Calculated properties

Crystal; Symmetry; Theory; Remark; Highest spin magnetic moment among all atomic sites [μ_B]
tetragonal barium iron tantalate; P4/mmm, No. 123; HSE06 hybrid DFT; not the ground state; 4.237